Simulation summary

We ran ωB97M-V/SMD//B3LYP-D4 with no outer waters on [Mn(HSO$_4$)(H$_2$O)$_5$]+ (solvent: water) (octahedral, sextet, ligand bound by 1 sulfuryl O, protonated at sulfuryl O; ligand, in any protonation state: sulfate) and found that its HOMO energy is -9.815 eV, its LUMO energy (may be a diffuse state) is 0.347 eV, its continuum solvation energy is -503.9 kJ/mol and its dipole moment (about the center of mass) is 27.55 D.